First-principles data

Si(100)-(2×1), with one OH and one H on each dimer, and every OH on the same side of the row versus amorphous SiO2 with 4.1 OH per nm², initial uptake of methoxo(methyl)bis(methylcyclopentadienyl)hafnium with no inhibitor, precursor at 10 Pa by transition-state theory on ωB97M-V//r²SCAN+rVV10 (no better than guessing on published processes) (remark: r2SCAN+rVV10 missed its lab check on sticking probabilities; first steps on ideal surfaces, not a film's selectivity; one patch of a glass that a learned potential made; the reference surface relaxed to a lower form; the slab has a lower form; this approach missed its lab check on selectivity) → log10 relative uptake rate of the hydroxylated Si surface with respect to SiO2 at 150 °C -1.4, log10 relative uptake rate of the hydroxylated Si surface with respect to SiO2 at 250 °C -1.7, log10 relative uptake rate of the hydroxylated Si surface with respect to SiO2 at 350 °C -1.4